DFT results

Formula  Space group  System  Method  Calculated electronic band gap [eV]  expt.
monoclinic AsS3  C2  -  DFT-HSE06  2.91  -
Cs2P4O11  C2  -  DD-r²SCANH with spin-orbit coupling  9.86  -
triclinic Mg2V2O5(OH)3  P1  -  DFT-HSE06  2.70  -
cubic TlAlO2  P2_13  -  DD-RSH-CAM with spin-orbit coupling  4.19  -
monoclinic MgBe2Al(PO4)3  C2  -  DFT-HSE06  7.30  -
triclinic KSi2BO6  P1  -  DFT-r2SCAN  5.39  -
monoclinic LaYO2I2  P2_1/m  -  HSE06+D3  4.50  -
rhombohedral LiLaS2  R-3m  -  DFT-HSE06  2.93  -
Tl2PbSnF6  R3  -  DFT-HSE06  3.72  -
trigonal AsSeI  P3m1  -  DD-RSH-CAM with spin-orbit coupling  1.45  -
tetragonal KFeTe2  I-4m2  -  r²SCAN+rVV10  0.23  -
trigonal CaEuH2Se  P3m1  -  r²SCAN+rVV10  0.00  -
cubic Pb2VF6  Fm-3m  -  DFT-HSE06  0.08  -
monoclinic CsTl4F5  C2/m  -  r²SCAN+rVV10  2.90  -
tetragonal Bi2Th3O8I2  I4/mmm  -  DD-r²SCANH with spin-orbit coupling  2.33  -
trigonal ordered Cs0.5Na2.5As  P3m1  -  r²SCAN+rVV10  0.20  -
orthorhombic K4Na2S3  Ama2  -  DFT-HSE06  3.25  -
monoclinic lithium vanadium oxyfluoride  C2/m  -  r²SCAN+U  1.27  -
hexagonal TaNiSi  P-62m  -  DFT-PBE  0.00  -
cubic Tl(PF6)Ar2  Fm-3m  -  DFT-HSE06  7.86  -
tetragonal AgCuB2S4  I-4  -  HSEsol  2.79  -
orthorhombic TlCdBr3  Pnma  -  DFT-HSE06  3.64  -
tetragonal mercury(II) molybdate  I-4  -  DFT-r2SCAN  2.15  -
tetragonal Mg7O6(OH)2  I4/mmm  -  DFT-r2SCAN  4.75  -
monoclinic In(OH)2F  Cc  -  r²SCAN+rVV10  3.48  -
TiAuB  P-3m1  -  DFT-PBE  0.00  -
monoclinic RbTlHg2Br6  P2_1/m  no spin  r²SCAN+rVV10  1.07  -
Na2CdSe2  Ibam  -  DFT-HSE06  2.19  -
MgSiN2  R-3m  -  r²SCANh  5.96  MgSiN2 (Pna21): band gap 5.6 eV (X-ray emission and absorption)
orthorhombic potassium metagallate  Pna2_1  -  DFT-PBE  3.03  -
tetragonal Rb4K2Kr3Te3  I4/mmm  -  DFT-HSE06  3.03  -
rhombohedral ZnHf(BO3)2  R-3  -  DFT-HSE06  6.57  -